r2SCAN+rVV10 run on Au1 Rh3 Zn4 (space group Pmmm), Ni substituting for Zn (Ni_Zn) (next to 4 Au and 4 Rh), site fraction 1/16 finished: substitutional energy = 1.30 eV
MS-PBEl run on Pd2 Sb1 Te3 (space group P3̄), Nb substituting for Sb (Nb_Sb), site fraction 1/6 (remark: doubtful: it includes the strain energy of another functional's geometry) finished: substitutional energy = 2.02 eV
DFT (LDA) run on Ba2 F6 O1 Ti1 (space group Cc), Br substituting for F (Br_F) (site 2 of 6), site fraction 1/24 finished: substitutional energy = 3.67 eV
r2SCAN+rVV10 run on GeSi3C3Sn (space group C2), N substituting for C (site 4 of 4), 1 in 12 finished: substitutional energy = -0.11 eV